Density: theory against experiment

Hf(BH4)4 (P-43m)
- experiment: 1.85 g/cm³
- experiment: 1.86 g/cm³ (cubic)
- calculated, r²SCAN+rVV10: 2.09 g/cm³

ullmannite-type BiIrSe
- experiment: 12.82 g/cm³ (pyrite type, 298 K, ordered, X-ray density)
- calculated, HSE06+D3: 13.26 g/cm³
- calculated, GGA-PBE: 12.24 g/cm³
- calculated, r²SCAN: 12.49 g/cm³
- calculated, HSE: 12.73 g/cm³
- calculated, r²SCAN+D4: 12.62 g/cm³
- calculated, r²SCAN+rVV10: 12.64 g/cm³

MgAg (Pm-3m)
- experiment: 6.05 g/cm³ (beta', single crystal, 250 K)
- calculated, LDA: 6.456 g/cm³

LaC2 (Fm-3m)
- experiment: 5 g/cm³ (β, cubic, X-ray)
- calculated, r²SCAN: 5.025 g/cm³

AuAl (P21/m)
- experiment: 11 g/cm³ (distorted MnP (B31) type, X-ray density, Guinier X-ray diffraction)
- calculated, GGA-PBE: 10.48 g/cm³
- calculated, GGA-PBEsol: 11.02 g/cm³
- calculated, r²SCAN: 10.88 g/cm³

vimsite (CaB2O2(OH)4)
- experiment: 2.54 g/cm³ (vimsite)
- calculated, r²SCAN: 2.55 g/cm³
- calculated, r²SCAN+rVV10: 2.58 g/cm³

Yb6Cl13 (C2/c)
- experiment: 5.34 g/cm³ (X-ray density)
- calculated, r²SCAN: 5.39 g/cm³

NbSe2 (P-6m2)
- experiment: 6.28 g/cm³ (layered hexagonal)
- calculated, r²SCAN+D4: 6.11 g/cm³

Ho-123 (Ba2HoCu3O7)
- experiment: 7.09 g/cm³
- calculated, r²SCAN: 7.2 g/cm³

zvyagintsevite (Pd3Pb)
- experiment: 13.32 g/cm³ (zvyagintsevite)
- calculated, r²SCAN+rVV10: 13.16 g/cm³
- calculated, r²SCAN: 12.95 g/cm³
- calculated, GGA-PBEsol: 13.29 g/cm³
- calculated, LDA: 13.6 g/cm³
- calculated, GGA-PBE: 12.58 g/cm³

CsTmCdTe3 (Cmcm)
- experiment: 6.036 g/cm³ (orthorhombic, X-ray density)
- calculated, GGA-PBE: 5.71 g/cm³
- calculated, r²SCAN: 5.85 g/cm³
- calculated, HSE: 5.81 g/cm³
- calculated, r²SCAN+rVV10: 6.08 g/cm³

ScBe5 (P6/mmm)
- experiment: 2.381 g/cm³ (X-ray density)
- calculated, GGA-PBE: 2.396 g/cm³
- calculated, r²SCAN: 2.39 g/cm³
- calculated, GGA-PBEsol: 2.433 g/cm³

1T-FeI2
- experiment: 5.3 g/cm³
- experiment: 5.315 g/cm³
- calculated, r²SCAN+U+rVV10: 5.31 g/cm³
- calculated, rVV10: 5.408 g/cm³
- calculated, r²SCAN+rVV10: 5.44 g/cm³
- calculated, rev-vdW-DF2: 5.64 g/cm³
- calculated, GGA-PBE: 4.85 g/cm³

Eu3Ga2As4 (C2/c)
- experiment: 6.327 g/cm³ (monoclinic, single crystal, 200 K, calculated from X-ray cell)
- calculated, r²SCAN+rVV10: 6.54 g/cm³
- calculated, GGA-PBE: 6.36 g/cm³

covellite CuS (P63/mmc)
- experiment: 4.6 g/cm³ (hexagonal, 298 K)
- experiment: 4.8 g/cm³ (covellite)
- experiment: 4.76 g/cm³
- calculated, r²SCAN+D3(BJ): 4.83 g/cm³
- calculated, r²SCAN: 4.73 g/cm³
- calculated, GGA-PBEsol: 4.822 g/cm³
- calculated, GGA-PBE: 4.596 g/cm³
- calculated, r²SCAN+rVV10: 4.8 g/cm³

NH4BC4N4 (I41/a)
- experiment: 1.177 g/cm³ (tetragonal, calculated from X-ray cell)
- calculated, r²SCAN+rVV10: 1.27 g/cm³